Calculated properties

[RPBE at r2SCAN's lattice] zinc-blende gallium(III) phosphide (F-43m), Si_Ga-V_Ga pair, Cs geometry, charge q = -2: mean distance from Si to 4 P neighbours (for the defect's Si, 64-site cell, one k-point) = 2.283 Å
[HSE06 at r2SCAN's lattice] zinc-blende InP (F-43m), Si on In's site, charge +1, Td symmetry (remark: further local modes may be missing): mean distance from Si to 4 P neighbours (for the defect's Si, 64-site cell, one k-point) = 2.316 Å